DFT results

crystal  symmetry  case  theory  remark  computed smallest direct gap [eV]
CoSBr  C2/m  sheet, 2 layers  HSE  -  2.258
N3TaZr  Pnma  -  HISS+SOC  -  0.776
Ca4InSb(1 0 1) surface  P4/mmm  4.3 Å slab  MS-PBEl  -  0.338
Mg2Cd3Se2Te3  Imm2  -  GGA-PBEsol  -  1.023
CdS2Sn(10-10) surface  P63mc  14.1 Å slab  r²SCAN  doubtful: the cells may differ in a second way, such as a distortion that only some of them made, so their differences needn't come from the stated change  1.350
CdCu2S2Se2Si(1 1 0) surface  Fmm2  8.3 Å slab  HSE  -  1.389
GaTaO4 (gallium tantalate)  Pbcn  (0 1 0) facet, 11.6 Å slab  HSE  -  4.896
Cl6IrMgRb(11-20) surface  P312  6.3 Å slab  HSE  -  2.368
InBr3 (indium(III) bromide)  C2/m  sheet, 2 monolayers  PBEsol+D3  -  2.665
HfPtSe8Sn2  Cm  -  HSE06+D3  -  1.654
AgBr4ClPb2  C2/m  -  HSE12  -  3.346
SeTeW  Pmmn  -  r²SCAN-L  -  1.012